Computed values

Calculations on a 2D form of BiI3-type iron trichloride (3-layer-thick film) with r²SCAN+rVV10 (remark: not the ground state) yield a largest spin moment on one atom of 3.994 μB.